DFT results

When AlGaAsP [#160] is calculated with Boltzmann equation in the hybrid HSE06, the proportion of lattice thermal conductivity due to interband phonon tunnelling at 300 K (Boltzmann transport, HSE06) is 0.15 %, the ratio of the largest to the smallest principal lattice thermal conductivity at 300 K calculated with the HSE06 hybrid functional is 1.13, the smallest principal value of the lattice thermal conductivity tensor at 300 K (HSE06) is 46.88 W m-1 K-1, the average frequency-normalised phonon broadening at 300 K at the HSE06 level is 0.5 % and the orientationally averaged κph at T = 300 K from the BTE with HSE06 force constants is 50.99 W m-1 K-1.
When Mg6Ge2Si [#71] is calculated with Boltzmann equation in the hybrid HSE06, the proportion of lattice thermal conductivity due to interband phonon tunnelling at 300 K (Boltzmann transport, HSE06) is 4.89 %, the max-to-min anisotropy ratio of the phonon thermal conductivity at 300 K from HSE06 BTE calculations is 1.19, the lattice thermal conductivity along the least conductive direction at 300 K (BTE, HSE06) is 5.67 W m-1 K-1, the average frequency-normalised phonon broadening at 300 K at the HSE06 level is 1.3 % and the orientationally averaged κph at T = 300 K from the BTE with HSE06 force constants is 6.28 W m-1 K-1.
We ran Boltzmann equation in the hybrid HSE06 on wurtzite InP and found that its proportion of lattice thermal conductivity due to interband phonon tunnelling at 300 K (Boltzmann transport, HSE06) is 0.05 %, its max-to-min anisotropy ratio of the phonon thermal conductivity at 300 K from HSE06 BTE calculations is 1.01, its lattice thermal conductivity along the least conductive direction at 300 K (BTE, HSE06) is 70.41 W m-1 K-1, its average phonon linewidth as a percentage of frequency at 300 K from a BTE calculation at the HSE06 level is 0.24 % and its average lattice thermal conductivity at 300 K (HSE06) is 70.6 W m-1 K-1. Experimentally, InP (phase not stated) has a thermal conductivity of 0.68 W/(cm K), or 68 W/(m K) (polycrystal, 298 K, n-type, n = 6.3e16 cm-3 at 77 K).
We ran Boltzmann equation in the hybrid HSE06 on V4CaO10 [#25] and found that its proportion of lattice thermal conductivity due to interband phonon tunnelling at 300 K (Boltzmann transport, HSE06) is 9.62 % and its average phonon linewidth as a percentage of frequency at 300 K from a BTE calculation at the HSE06 level is 2.49 %.
We ran Boltzmann equation in the hybrid HSE06 on β-TiAl2O5 [#63] and found that its proportion of lattice thermal conductivity due to interband phonon tunnelling at 300 K (Boltzmann transport, HSE06) is 7.73 %, its max-to-min anisotropy ratio of the phonon thermal conductivity at 300 K from HSE06 BTE calculations is 1.17, its lattice thermal conductivity along the least conductive direction at 300 K (BTE, HSE06) is 10.72 W m-1 K-1, its average phonon linewidth as a percentage of frequency at 300 K from a BTE calculation at the HSE06 level is 2.79 %, its orientationally averaged κph at T = 300 K from the BTE with HSE06 force constants is 11.38 W m-1 K-1 and its directionally averaged HSE06 κL at 300 K with 20 nm grains is 4.41 W m-1 K-1. As measured, it has a thermal conductivity of 2 W/(m K) (tialite, ceramic, sintered at 1500 C, density only 2.9-3.0 g/cm3).
When Ga2Te3 [#9] is calculated with Boltzmann equation in the hybrid HSE06, the proportion of lattice thermal conductivity due to interband phonon tunnelling at 300 K (Boltzmann transport, HSE06) is 1.97 %, the ratio of the largest to the smallest principal lattice thermal conductivity at 300 K calculated with the HSE06 hybrid functional is 1.45, the smallest principal value of the lattice thermal conductivity tensor at 300 K (HSE06) is 2.45 W m-1 K-1, the average frequency-normalised phonon broadening at 300 K at the HSE06 level is 1.2 % and the orientationally averaged κph at T = 300 K from the BTE with HSE06 force constants is 2.97 W m-1 K-1. In the lab, Ga2Te3 (F-43m) shows a thermal conductivity of 0.5 W/(m K) (lowest value, nearly temperature independent).
When In2GeS [#122] is calculated with Boltzmann equation in the hybrid HSE06, the proportion of lattice thermal conductivity due to interband phonon tunnelling at 300 K (Boltzmann transport, HSE06) is 1.89 %, the max-to-min anisotropy ratio of the phonon thermal conductivity at 300 K from HSE06 BTE calculations is 1.06, the lattice thermal conductivity along the least conductive direction at 300 K (BTE, HSE06) is 7.13 W m-1 K-1, the average phonon linewidth as a percentage of frequency at 300 K from a BTE calculation at the HSE06 level is 1.19 %, the orientationally averaged κph at T = 300 K from the BTE with HSE06 force constants is 7.41 W m-1 K-1 and the directionally averaged HSE06 κL at 300 K with 20 nm grains is 1.87 W m-1 K-1.
When GeV3O9 [#9] is calculated with Boltzmann equation in the hybrid HSE06, the proportion of lattice thermal conductivity due to interband phonon tunnelling at 300 K (Boltzmann transport, HSE06) is 39.27 % and the average phonon linewidth as a percentage of frequency at 300 K from a BTE calculation at the HSE06 level is 4.32 %.